Simulation summary

TlMgCe (space group P6̄2m, No. 189) by r2SCAN meta-GGA => Drude plasma frequency 0.57 eV, vF,rms 2.66 ×10⁵ m/s, interconnect figure of merit ρλ 437 ×10⁻¹⁶ Ω m², minimum unscreened plasma frequency 0.38 eV, max. plasma freq. 0.84 eV, ρλ product along the best axis 228 ×10⁻¹⁶ Ω m²
GaLaCa (space group P6₃/mmc, No. 194) by r2SCAN meta-GGA => Drude plasma frequency 0.80 eV, vF,rms 3.03 ×10⁵ m/s, interconnect figure of merit ρλ 249 ×10⁻¹⁶ Ω m², minimum unscreened plasma frequency 0.66 eV, max. plasma freq. 1.02 eV, ρλ product along the best axis 161 ×10⁻¹⁶ Ω m²